First-principles data

Nb_6 cluster on uncovered β-Si3N4(0001), most stable configuration found, no reaction with the surface | r2SCAN+rVV10 (remark: this method missed its lab check; an atom lies within the surface; rests on an intact structure that is metastable against reacting with the surface; the surface is metastable, as it has a lower form) | energy released per atom when isolated adatoms aggregate into the cluster (positive if exothermic): -0.56 eV | binding energy of one atom to the rest of the adsorbed cluster, relative to an isolated adatom (positive if bound): -1.34 eV
a 3-atom Fe cluster on Co(0001), lowest form found, unreacted with the surface | r2SCAN+rVV10 (remark: this method missed its lab check) | energy released per atom when isolated adatoms aggregate into the cluster (positive if exothermic): 0.21 eV | binding energy of one atom to the rest of the adsorbed cluster, relative to an isolated adatom (positive if bound): 0.49 eV | energy per atom relative to the bulk metal: 0.59 eV | binding energy per atom relative to free atoms (positive = bound): 4.30 eV